Calculated properties

| Crystal | Symmetry | Case | Functional | Remark | Result |
|---|---|---|---|---|---|
| diamond cubic Si | - | Cl at an interstitial site, charge 0, spin 1/2, about C2 symmetry, nucleus: Si with 1 Cl at 2.17 Å and 3 Si at 2.31 to 2.37 Å, with the most spin, mean of 2 alike | PBEsol on HSE06 geometries | the cell is far too small for this state; sensitive to the k-mesh | net spin on the atom (in its Voronoi cell) 0.051 electrons |
| monoclinic HfO2 | P21/c | Al on Hf's site next to interstitial Cu, charge +1, spin 1/2, about C1 symmetry, nucleus: Hf with 7 O at 2.07 to 2.22 Å and 1 Cu at 2.69 Å, 2.69 Å from the atom with the most spin | PBEsol on HSE06 geometries | - | net spin on the atom (in its Voronoi cell) -0.004 electrons |
| rutile SnO₂ | P4₂/mnm | Hg incorporated on the Sn sublattice, charge +1, spin 1/2, about C2h symmetry, nucleus: Sn with 6 O at 2.03 to 2.07 Å, 2.04 Å from the atom with the most spin, mean of 2 alike | r2SCAN on HSE06 geometries | - | net spin on the atom (in its Voronoi cell) -0.001 electrons |
| sinoite (Si₂N₂O) | - | C incorporated on the N sublattice adjacent to C incorporated on the N sublattice, charge -1, spin 1/2, about C1 symmetry, nucleus: C with 3 Si at 1.78 to 1.80 Å, part of the defect and with the most spin | r2SCAN on HSE06 geometries | - | net spin on the atom (in its Voronoi cell) 0.629 electrons |
| 4H-SiC | - | Al incorporated on the Si sublattice adjacent to vanadium incorporated on the Si sublattice, 4H polytype, charge -1, spin 1/2, on the hexagonal site of Si and the quasi-cubic site of Si, about Cs symmetry, nucleus: Si with 4 C at 1.84 to 1.90 Å, 3.11 Å from the atom with the most spin, mean of 2 alike | DD-PBE0 on HSE06 geometries | - | net spin on the atom (in its Voronoi cell) 0.007 electrons |
| diamond-cubic Ge | - | As-vacancy complex, at the measured lattice, charge 0, spin 1/2, about Cs symmetry, nucleus: Ge with 3 Ge at 2.47 to 2.55 Å, 3.52 Å from the atom with the most spin, mean of 2 alike | PBEsol on HSE06 geometries | probably depends on the cell's size; sensitive to the k-mesh | net spin on the atom (in its Voronoi cell) 0.040 electrons |
| wurtzite AlN | P6₃mc | Hf incorporated on the Al sublattice adjacent to S incorporated on the N sublattice, charge +1, spin 1/2, about Cs symmetry, nucleus: Hf with 4 N at 2.03 to 2.40 Å and 1 S at 2.41 Å, part of the defect and with the most spin | PBEsol on HSE06 geometries | - | net spin on the atom (in its Voronoi cell) 0.447 electrons |
| monoclinic ZrO₂ | - | Ir incorporated on the Zr sublattice, charge +1, spin 1, about C1 symmetry, nucleus: Ir with 6 O at 1.85 to 2.05 Å, part of the defect and with the most spin | r2SCAN on HSE06 geometries | the ground state is unsure | net spin on the atom (in its Voronoi cell) 1.183 electrons |
| hexagonal La₂O₃ | - | N incorporated on the O sublattice adjacent to N incorporated on the O sublattice, charge -1, spin 1/2, on the O site with 6 La at a mean 2.73 Å and the O site with 4 La at a mean 2.39 Å, about Cs symmetry, nucleus: La with 6 O at 2.37 to 2.86 Å and 1 N at 2.39 Å, 5.08 Å from the atom with the most spin | PBEsol on HSE06 geometries | this charge is never the stable one | net spin on the atom (in its Voronoi cell) 0.009 electrons |
| zinc-blende GaP | F4̄3m | Au incorporated on the Ga sublattice, charge -1, spin 1/2, about Cs symmetry, nucleus: P with 4 Ga at 2.35 to 2.37 Å, 3.84 Å from the atom with the most spin | HSE06 | - | net spin on the atom (in its Voronoi cell) 0.018 electrons; net s spin on the atom (in its PAW sphere) 0.001 electrons; net p spin on the atom (in its PAW sphere) 0.011 electrons |
| α-Al2O3 | R-3c | C on O's site next to C on O's site, charge +1, spin 1/2, about C1 symmetry, nucleus: C with 1 C at 1.32 Å and 3 Al at 2.02 to 2.09 Å, part of the defect and with the most spin | r2SCAN on HSE06 geometries | - | net spin on the atom (in its Voronoi cell) 0.341 electrons |
| ordered Hf₀.₅Zr₀.₅O₂ | Pc | Si incorporated on the Hf sublattice adjacent to Si incorporated on the Hf sublattice, polar orthorhombic phase, Hf and Zr in alternate (001) planes, charge -1, spin 1/2, about C1 symmetry, nucleus: Hf with 7 O at 2.01 to 2.27 Å, 3.42 Å from the atom with the most spin | r2SCAN on HSE06 geometries | this charge is never the stable one | net spin on the atom (in its Voronoi cell) 0.077 electrons |